Calculated properties

| Compound | Symmetry | Case | Theory | Remark | Isotropic ²⁹Si hyperfine coupling a [MHz] | Axial ²⁹Si hyperfine coupling b (A∥ = a + 2b) [MHz] |
|---|---|---|---|---|---|---|
| β-Si₃N₄ | - | Si-site Ti (TiSi), charge -2, spin 1, about Cs symmetry, nucleus: Si with 4 N at 1.64 to 1.74 Å, 3.17 Å from the atom with the most spin | r2SCAN on HSE06 geometries | the isotropic part lacks core polarization | -11.4 | -0.71 |
| Si | - | Zn-C pair (Zn_Si–Cᵢ), charge -1, spin 1/2, about C2v symmetry, nucleus: Si with 1 Zn at 2.29 Å and 3 Si at 2.32 to 2.33 Å, 3.5 Å from the atom with the most spin, mean of 2 alike | r2SCAN on HSE06 geometries | a lower, rearranged state exists; the isotropic part lacks core polarization | -57.8 | -3.95 |
| alpha-quartz SiO₂ | - | P-O pair (P_Si–Oᵢ), charge 0, spin 1/2, about C2 symmetry, nucleus: Si with 4 O at 1.61 Å, 3.39 Å from the atom with the most spin | HSE | the isotropic part lacks core polarization | 0.01 | -0.33 |
| 4H-SiC | P6₃mc, no. 186 | Cl-vacancy pair (ClC–VSi), 4H polytype, charge +1, spin 1, on the hexagonal site of Si and the quasi-cubic site of C, about Cs symmetry, nucleus: Si with 4 C at 1.83 to 1.91 Å, 3.18 Å from the atom with the most spin, mean of 2 alike | DD-PBE0 on HSE06 geometries | the isotropic part lacks core polarization | 9.31 | -0.24 |